crystal  symmetry  case  theory  remark  result
Y₂ScInN₄  P4mm, #99  -1% (001) biaxial strain  SCAN0  -  calculated energy band gap 2.45 eV
BaZnAsH  P3m1, #156  -  PBEsol  -  second-order elastic constant C33 68.39 GPa; second-order elastic constant C44 42.43 GPa; VRH Poisson's ratio 0.215; polycrystalline longitudinal elastic wave velocity vl 4.215 km s⁻¹; S-wave velocity of the polycrystalline material 2.541 km s⁻¹; Debye temperature from elastic constants 309.0 K
Sr₃Sc₂O₆  I4/mmm, #139  -  r2SCAN  without LO-TO splitting  highest phonon wavenumber at q = 0 (without LO–TO splitting) 682 cm^-1
LiMgAlO₃  Imm2, #44  -  HSE06  -  calculated energy band gap 7.09 eV
ZnHfBi  P4/nmm, #129  -  LDA  doubtful: it includes the strain energy of another functional's geometry  formation energy -0.21 eV atom⁻¹
TaAu  Cmme, #67  at 5 gigapascals  HSE06  without LO-TO splitting  highest phonon wavenumber at q = 0 (without LO–TO splitting) 196 cm^-1
yttrium pentaphosphide  P2₁/m, #11  -1.6% uniaxial deformation along [010]  MACE-MPA-0 (machine-learned potential)  -  V/N 20.7 Å³/atom
WRu  Pm3̄m, #221  fixed TiRu cell  PBEsol  doubtful  largest atomic spin magnetic moment 0.372 μ_B
Mg₇S₃SeTe₃  R3m, #160  -  HSE06  -  V/N 27.6 Å³/atom
Li₂BeSnTe₄  I4̄, #82  -  HSE06  -  calculated energy band gap 1.75 eV
NbRu₂RhAl₂  P4mm, #99  -  optB88-vdW  -  formation energy -0.65 eV atom⁻¹
indium monoantimonide  -  +2% strain along [110], no Poisson relaxation  PET-OMAD-S+D3(BJ) (machine-learned potential)  -  lowest Γ-point phonon frequency excluding acoustic modes (imaginary reported as negative) 178.5 cm^-1